DFT results

*(CH3)3CNH2 → *CH3C(CH2)(CH3)NH2 + *H over Pt(111) by harmonic transition-state theory on optB88-vdW//rev-vdW-DF2 (remark: the same calculation in rev-vdW-DF2 missed its lab check on barriers) -> log10 of the forward rate constant in s⁻¹ (200 °C) 3.3, log10 of the forward rate constant in s⁻¹ (300 °C) 4.9, log10 of the forward rate constant in s⁻¹ (400 °C) 6.0, log10 of the backward rate constant in s⁻¹ (300 °C, per site at unit coverages) 5.0, log10 of the reaction probability per collision from the gas (300 °C) 0.0
bare β-Si3N4 (0001) surface, O atom (bonded to C and Si, and to Si of the surface; O-C 1.49 Å, O-Si 1.85 Å, O-surface Si 1.75 Å) of intact adsorbed Si(OEt)4, adsorbed at a surface density of 0.67 × 10¹⁴ per cm² by r2SCAN ΔSCF on r2SCAN+rVV10 geometries (remark: not checked against measurements; the surface is metastable, as it has a lower form; partly dissociated, with a bond stretched by over 18%) -> core-level O 1s binding-energy shift (relative to O bonded to C and Si in gaseous Si(OEt)4) 1.61 eV, initial-state part of the O 1s shift (relative to O bonded to C and Si in gaseous Si(OEt)4) 3.11 eV, final-state (screening) part of the O 1s shift (relative to O bonded to C and Si in gaseous Si(OEt)4) -1.50 eV
acid dissociation [Cu(C10H13N2O8)]⁻ ⇌ [Cu(C10H12N2O8)]²⁻ + H⁺ in aqueous solution, ligand, in any protonation state: ethylenediaminetetraacetate by ωB97M-V/C-PCM//B3LYP-D4 with no outer waters and a literature proton hydration energy (remark: the same calculation in ωB97M-V/SMD missed its lab check) -> pKa at 25 °C 3.3
TiN(100) after 8.4 per nm² N-to-2 O replacements on the bare surface, recoil ejection of Ti from the surface, T = 0 K, cell area A = 0.71 nm², outward recoil ⊥ surface, Ti bound to 4 substrate O atoms, height −0.61 Å relative to the topmost atom by PBEsol on r2SCAN geometries (remark: not checked against measurements; the free atom's calculated spin isn't the real one's) -> frozen-atom removal energy (to take neutral Ti far away with every atom frozen) 15.81 eV
wurtzite GaN [P63mc], As-for-N substitution neighboring a Mg-for-Ga substitution, charge 0, spin 1/2, about C3v symmetry, nucleus: Mg with 4 N at 1.99 to 2.46 Å and 1 As at 2.52 Å, part of the defect, 2.52 Å from the atom with the most spin by r2SCAN on HSE06 geometries -> quadrupole coupling eQVzz/h of ²⁵Mg 21.2 MHz, net spin on the atom (in its Voronoi cell) 0.051 electrons
clean amorphous Al2O3 surface, ligand transfer O* + MoF6 → O-MoF5* + F*, which hands F to a top Al atom (originally bonded to 3 O), simulation cell with a 1.11 nm² cross-section parallel to the surface by r2SCAN+rVV10 (remark: one patch of a glass that a learned potential made) -> zero-point correction to the transition-state energy (relative to the separated reactants) 0.04 eV, zero-point correction to the reaction energy (from the separated reactants to the product) 0.03 eV
reaction Hf(MeCp)(NH3)* → Hf(NH3)* + (MeCp)* on Hf/N-terminated HfN(100) by r2SCAN+rVV10//rev-vdW-DF2 (remark: this method puts whole depositions too far uphill) -> reaction energy (each species adsorbed separately) 0.67 eV
amorphous indium gallium oxide with an atomic In:Ga ratio of 2:1, O atom (bonded to 3 In and 1 Ga; to 3 In without the defect; 3.44 Å from the defect) at an O vacancy (charge 0; the missing O was bonded to 2 In and 2 Ga; nearest metals In at 1.7 Å, Ga at 1.7 Å, In at 2.1 Å, Ga at 2.9 Å and Ga at 3.6 Å) by r²SCAN (remark: not checked against measurements; a learned potential made the glass; includes a lasting rearrangement of the glass; with the core hole its sign may differ) -> initial-state O 1s binding-energy shift (relative to its element's mean in the defect-free film) -0.56 eV, initial-state O 1s binding-energy shift (relative to the same atom without the defect) -0.33 eV